Within MACE-MPA-0 (machine-learned potential), HfZrSn2Se8 [I-4m2] is found to have a frequency of the lowest Γ-point optical mode (negative values denote imaginary frequencies) of -40.11 cm^-1. CdI2-type silicon disulfide (+2.25% uniaxial strain along [11-20]) was studied in PBEsol+D3, where its frequency of the lowest Γ-point optical mode (negative values denote imaginary frequencies) equals 232.7 cm^-1. ZrSe2I2 [C2/m] was studied in HSE06+D3, where its frequency of the lowest Γ-point optical mode (negative values denote imaginary frequencies) equals 42.91 cm^-1. Li4BaSb2 [R-3m] was studied in r²SCAN, where its frequency of the lowest Γ-point optical mode (negative values denote imaginary frequencies) equals 62.72 cm^-1. Mg2Y3Sn [P-3m1] was studied in HSE06, where its frequency of the lowest Γ-point optical mode (negative values denote imaginary frequencies) equals 79.49 cm^-1. CdMn2ZrO6 [R3] was studied in r²SCAN, where its frequency of the lowest Γ-point optical mode (negative values denote imaginary frequencies) equals 120.4 cm^-1. Within PET-OMAD-S (machine-learned potential), Ir4Tl4AlB [C2/m] is found to have a frequency of the lowest Γ-point optical mode (negative values denote imaginary frequencies) of 54.25 cm^-1. VNO2F6 [Cmmm] (at 4 GPa) was studied in r2SCAN+D3(BJ), where its frequency of the lowest Γ-point optical mode (negative values denote imaginary frequencies) equals -26.11 cm^-1. Within PET-OMat-S (machine-learned potential), BaCa2Br6 [P-31m] (-1.2% uniaxial strain along [0001]) is found to have a frequency of the lowest Γ-point optical mode (negative values denote imaginary frequencies) of 22.52 cm^-1. Within PBEsol, Zn2SnGeO6 [R3] is found to have a frequency of the lowest Γ-point optical mode (negative values denote imaginary frequencies) of 113.3 cm^-1, an orientationally averaged electronic relative permittivity εr,∞ of 4.680 and a long-wavelength index of refraction (isotropic average) of 2.163. Within r²SCAN, LaCuIn [P6_3/mmc] (remark: doubtful: it relaxed to a cell whose proportions differ from the given one's by over 8%) is found to have a frequency of the lowest Γ-point optical mode (negative values denote imaginary frequencies) of 45.24 cm^-1. Within HSE06, SrZnO2 (strontium zinc oxide) [R-3m] is found to have a frequency of the lowest Γ-point optical mode (negative values denote imaginary frequencies) of 115.1 cm^-1. TiTe3 (titanium tritelluride) [P4/mmm] was studied in PBEsol, where its frequency of the lowest Γ-point optical mode (negative values denote imaginary frequencies) equals 49.19 cm^-1. CaZrN2 [R-3m] (at 12 GPa) was studied in WC, where its frequency of the lowest Γ-point optical mode (negative values denote imaginary frequencies) equals 179.8 cm^-1. Within optB88-vdW, SrPdP [P6_3/mmc] is found to have a frequency of the lowest Γ-point optical mode (negative values denote imaginary frequencies) of 69.86 cm^-1. Sn2STe [R-3m] (on the lattice of Pb2STe) was studied in r²SCAN, where its frequency of the lowest Γ-point optical mode (negative values denote imaginary frequencies) equals -112.4 cm^-1.